Computed values

HfZr4Al (Amm2, no. 38) by r2SCAN -> mean atomic volume 21.9 Å^3/atom
Hf3Sn2Se5Te5 (P1, no. 1), neutral Te monovacancy (site 3 of 5), periodic cell with 30 atoms by optB88-vdW -> average DOS within approximately ±0.4 eV of the Fermi level 0.251 states/eV per atom
MoAl5 (P6322, no. 182) by r2SCAN -> average DOS within approximately ±0.4 eV of the Fermi level 0.192 states/eV per atom
Pd7Al3 (C2/m, no. 12), (110) slab, 3.9 Å thin film by r2SCAN -> E_surf 1.71 J m-2
NbVAl2 (P4/mmm, no. 123), Cr incorporated on the vanadium sublattice, 12.5% Cr doping by PBEsol+DMFT -> largest lasting magnetic moment of any d shell in the paramagnetic regime 2.501 Bohr magnetons, largest unscreened (instantaneous) d-shell local moment 3.073 Bohr magnetons
CaAgGe2, (010) slab, roughly 8 angstroms thick, using the ordered phase's crystallographic axes, outermost silver atoms replaced by cadmium by HSE06 -> average DOS within approximately ±0.2 eV of the Fermi level 0.215 states/eV per atom
Nb3VGa2C2 (P3m1, no. 156), (11-20) slab, 7.7 Å thin film by r2SCAN -> vacuum work function 3.59 eV
SrCa5Zn6 (C2/m, no. 12), neutral Ca monovacancy (site 3 of 3), periodic cell with 36 atoms by PBEsol -> average DOS within approximately ±0.4 eV of the Fermi level 0.735 states/eV per atom
NiBiF5 (C2/c, no. 15), Si incorporated on the Bi sublattice, substitution level 1/4 by PBEsol (remark: not the ground state) -> substitutional energy -0.87 eV
Sc7Rh2Se2 (Imm2) by PBEsol -> K0 92 GPa
MnAsSe (P21/c), (001) surface, 8.0 Å film by HISS -> largest atomic spin magnetic moment 3.962 Bohr magnetons
Ir2Pt, (010) slab, t ≈ 12 Å, outermost Ir atoms replaced with Co by HSE06 -> average DOS within approximately ±0.2 eV of the Fermi level 0.657 states/eV per atom, spin polarisation of the electronic states near the Fermi level 6.18 %, largest atomic spin magnetic moment 2.541 Bohr magnetons